## decomposition of HCOOH* to CHOH* + O* over Ru(0001) in the presence of coadsorbed cyclopentadienyl (Cp) at 1.3 nm⁻², in-plane cell area 1.59 nm²
harmonic transition-state theory on r2SCAN+rVV10//rev-vdW-DF2 results
remark: the same calculation in rev-vdW-DF2 missed its lab check on clean surfaces' barriers; any barrier to entering the layer is left out
log10 of the unblocked reaction probability per gas-surface encounter at 300 °C (no blocking by the layer): -2.8

## loss of one Cl atom from adsorbed MoCl5 to the Mo(321) surface, leaving MoCl4* and Cl*, at a NH precoverage of 10.8 per nm², in-plane cell area 1.11 nm²
harmonic transition-state theory on r2SCAN+rVV10//rev-vdW-DF2 results
remark: the same calculation in rev-vdW-DF2 missed its lab check on clean surfaces' barriers; the saddle has no imaginary mode on a rigid slab; the layer rearranges into a higher form than its reference, and a lower one may exist; may be too fast, as any rise to the separated fragments isn't counted
log10 of the unblocked reaction probability per gas-surface encounter at 300 °C (no blocking by the layer): 0.0